First-principles data

| formula | system | functional | remark | quadrupole coupling C_Q of ¹⁷O [MHz] |
|---|---|---|---|---|
| amorphous InGaZnO4 of low density (5.53 g/cm³) | O atom (bonded to 1 Ga and 2 Zn at 1.84 to 1.97 Å), defect-free, quenched sample 8 | LAK on r2SCAN geometries | such values missed their lab check; a learned potential made the glass | 5.18 |